First-principles data

With rev-vdW-DF2//r2SCAN+rVV10, we obtain for the reaction O-[C4H12NSi]* + Hf(OtBu)4 → O-Hf(OtBu)3* + [C4H12NSi]OtBu (Hf(OtBu)4 = tetrakis(tert-butoxo)hafnium) at a full inhibitor layer of bis(dimethylamino)dimethylsilane (bound by SiMe2(NMe2)2 + H* → SiC4H12N* + C2H7N; 2.1 per nm²), less one molecule per cell, on a-SiO2 with a surface OH coverage of 4.1 per nm² (cell footprint 1.45 nm²) (remark: not checked against measurements; from a constrained structure, not a true saddle; one patch of a glass that a learned potential made; the reference layer relaxed to a lower form; the slab has a lower form) a TS energy relative to separated reactants of 1.13 eV.